Calculated properties

## Ga2TeSe (P63mc), start: r²SCAN, carriers: holes
G₀W₀@r²SCAN results
hole mass by G0W0, in the lightest direction: 0.11 mₑ
hole mass by G0W0, in the heaviest direction: 0.77 mₑ
assured density-of-states mass of the holes by G0W0: 0.38 mₑ
complexity factor of the holes by G0W0: 1.7
assured complexity factor of the holes by G0W0: 1.7

## Al2Se3 (Cc), start: r²SCAN, carriers: holes
G₀W₀@r²SCAN results
hole mass by G0W0, in the lightest direction: 0.61 mₑ
hole mass by G0W0, in the heaviest direction: 6.11 mₑ
density-of-states mass of the holes by G0W0: 3.04 mₑ
assured density-of-states mass of the holes by G0W0: 2.19 mₑ
complexity factor of the holes by G0W0: 2.8
assured complexity factor of the holes by G0W0: 1.3